Simulation summary

HSE06 on r²SCAN+rVV10 geometries gives ZrO2 in the polar orthorhombic Pca2_1 structure with Y replacing 3.12% and Ga replacing 3.12% of the cations, charge-balanced by vacancies on 1.56% of the O sites (σ = 0, Zr30YGaO63 SQS (one configuration), homogeneous P reversal through Pbcm, O anions traversing the metal planes) a computed band gap (at the transition state) of 4.96 eV.
r2SCAN meta-GGA gives a substitutional rhenium impurity (ReC) in diamond (C) (lowest-energy configuration for each charge state) an isotropic principal value of the elastic dipole (positive if it expands the crystal) (charge -1, Fermi level at the valence band top) of 42.2 eV.
PBEsol (partly with r²SCAN force constants) + Boltzmann transport (3- and 4-phonon and isotope scattering) predicts that β-Si3N4 (at 300 K within the relaxation time approximation) (remark: this method makes the pure crystal's conductivity far too high) has a phonon mean free path (below which 10% of the heat is carried) of 35 nm, a phonon mean free path (below which 50% of the heat is carried) of 210 nm and a phonon mean free path (below which 90% of the heat is carried) of 1600 nm.
PBE0-D3(BJ)//ωB97X-D3(BJ) gives gaseous BMe2(PH3) (name: dimethyl(phosphine)boron) (remark: not checked against measurements) a vertical ionization energy of 6.10 eV, an adiabatic ionization energy of 5.64 eV, an adiabatic electron affinity of 0.30 eV and an anion vertical detachment energy of 2.15 eV.
r²SCAN+rVV10//rev-vdW-DF2 predicts that the elementary step CH3CH2CH2* → CH3CH2CH* + H* over the silicon-terminated (021) facet of C49-phase TiSi2 (axis convention a < c < b) (remark: the same calculation in rev-vdW-DF2 missed its lab check) has an activation barrier from the adsorbed reactant of 1.01 eV.
ωB97M-V/C-PCM//B3LYP-D4 gives the formation of Si(OH)2(CH2SiH3)(OP(O)(OH)2) and SiH3(NH2) from H3PO4 and Si(OH)2(NHSiH3)(CH2SiH3) in water (pure water as a continuum only, non-dissociated solutes at 1 mol/L) (remark: checked against only a few measurements) a Gibbs energy of reaction at 25 °C of -42.5 kJ/mol.
r²SCAN+rVV10 gives a freestanding (111)-oriented ZrO2 thin film 5 cation layers thick, cut from the ferroelectric orthorhombic Pca2_1 phase (polar axis ∥ c, double-sided HF adsorption at 4 per 46 Å² per face) (remark: not checked against measurements) a mean bond length of OH bound to 3 cations (at the polarization's positive face) of 2.29 Å, a mean Bader charge of OH bound to 3 cations (at the polarization's positive face) of -0.68 e, a mean bond length of H2O bound to 1 cation (at the polarization's positive face) of 2.33 Å and a mean Bader charge of H2O bound to 1 cation (at the polarization's positive face) of 0.05 e.
ωB97M-V//ωB97X-D3(BJ) gives gaseous SnH(vinyl) (name: hydrido(vinyl)tin) a change in the cation's energy on relaxing from the neutral's geometry (the cation is rearranged) of -1.98 eV and a change in the anion's energy on relaxing from the neutral's geometry of -0.05 eV.
HSE06 on r²SCAN+rVV10 geometries predicts that polar orthorhombic (Pca21) ZrO2 with Ge on 3.12% of the cation sites (stress-free, single Zr31GeO64 special quasirandom structure, collective polarization reversal through the nonpolar tetragonal intermediate) has a computed band gap (at the transition state) of 5.74 eV.
rev-vdW-DF2//PBE0-D3(BJ) predicts that the gas-phase reaction AlBrI2 → AlI2 + Br (remark: not checked against measurements) has a reaction enthalpy at 298 K of 377.5 kJ/mol.
r²SCAN+rVV10 predicts that Si-doped polar orthorhombic (Pca2_1) Hf0.5Zr0.5O2 with Si on 6.25% of the cation sites and uncompensated vacancies on 3.12% of the O sites (stress-free boundary conditions, one quasirandom Hf15Zr15Si2O62 simulation cell, whole-cell polarization switching that swaps polar and spacer layers) (remark: the polar phase is strongly distorted) has a mean travel of the anions relative to the cations of 0.398 Å and an effective charge of an anion over its travel of -2.00 e.
LAK on r²SCAN geometries gives an O atom (neighbours Ga at 1.79 Å (which has 4 O), Ga at 1.79 Å (4 O); 2.98 Å from the defect) at an O vacancy (charge +2; the missing O was bonded to 2 In and 2 Zn; nearest metals Zn at 2.3 Å, Zn at 3.1 Å, In at 3.1 Å and In at 3.2 Å) in amorphous InGaZnO4 of low density (5.24 g/cm³) (remark: such values missed their lab check; a learned potential made the glass) a quadrupole coupling C_Q of ¹⁷O of -4.74 MHz and a field-gradient asymmetry η of 0.53.
r²SCAN+rVV10//rev-vdW-DF2 gives the reaction 2 Al(CH3)3(g) + 5 MoO2Br2(g) → Mo(s) + 4 MoOBr2(g) + 2 AlBr(g) + 6 CO(g) + 9 H2(g) (remark: this method missed its lab check, putting depositions too far uphill) an electronic reaction energy of 21.04 eV, a reaction free energy with each gas at 1 bar (200 °C) of 10.15 eV, a reaction free energy with each gas at 1 bar (300 °C) of 8.27 eV and a reaction free energy with each gas at 1 bar (400 °C) of 6.38 eV.
r2SCAN meta-GGA predicts that monoclinic HfO2 (P2_1/c, #14) (shear along [100] on (011) with the remaining stresses relaxed, baddeleyite cell with a < b < c and β = 100°) has a shear modulus (at small strain) of 112 GPa.
PBE0-D3(BJ)//ωB97X-D3(BJ) gives gaseous TaClBr2⁻ (quartet, anion of: dibromochlorotantalum) an electronic energy of the doublet relative to the quartet of 0.39 eV.
PBE0-D3(BJ)//ωB97X-D3(BJ) predicts that the gas-phase dissociative ionization e⁻ + Ni(EtCp)H → NiH⁺ + EtCp + 2 e⁻ (remark: not checked against measurements) has a thermochemical threshold energy at 0 K of 11.26 eV.